Calculated properties

Calculations on Sr2FeMoO6 (I4/m) with r2SCAN+rVV10 yield a density of states within about 0.4 eV of the Fermi level of 0.174 states/eV per atom, a spin polarisation near the Fermi level of -98.99 % and a largest spin moment on one atom of 3.856 μB.
With GGA-PBEsol, we obtain for the Mn_Ni defect in ZrNi2Si2 (I4/mmm) (substituted fraction x = 1/10) a density of states within about 0.4 eV of the Fermi level of 0.598 states/eV per atom.